r2SCAN meta-GGA gives trigonal ZrSnSe$_{4}$ [P$\bar{3}$m1] a ΔH$_{f}$ of -1.00 eV per atom.
r2SCAN meta-GGA predicts that tetragonal LiZrSb [P4/nmm] has a ΔH$_{f}$ of -0.57 eV per atom.
r2SCAN+U gives LiCoAsO4 [Pnma] a ΔH$_{f}$ of -1.71 eV per atom.
r2SCAN meta-GGA gives tetragonal YAgBi$_{2}$ [P4/nmm] a ΔH$_{f}$ of -0.51 eV per atom.
HSE06+D3 predicts that monoclinic Cu$_{2}$Ga$_{2}$SeS$_{3}$ [C2] has a ΔH$_{f}$ of -0.69 eV per atom.
r2SCAN+rVV10 gives Sc3C [P-3m1] a ΔH$_{f}$ of -0.41 eV per atom.
HSE06+D3 predicts that ScInSe3 [Cmc21] has a ΔH$_{f}$ of -1.25 eV per atom.
r2SCAN meta-GGA gives orthorhombic Y$_{4}$InS$_{2}$ [Cmcm] a ΔH$_{f}$ of -1.53 eV per atom.